- Cr, (111) film, about 7 Å thick: GGA-PBEsol density of states within about 0.2 eV of the Fermi level 0.942 states/eV per atom
- Bi3SbTe6 in Pm, 2D form, 2L: PBE+D3(BJ) mean distance to the nearest neighbour 3.061 Å, height between the outermost atoms 17.68 Å, mean spacing of the layers 10.14 Å
- LaAuGe (lanthanum gold germanide) in P6_3mc, (11-20) slab, 9.0-Å-thick slab: GGA-PBEsol work function 3.50 eV
- ordered AlP0.5As0.5 (100) in Pmn2_1, 3.9-Å-thick slab: MACE-MPA-0 (machine-learned potential) surface energy 0.67 J/m²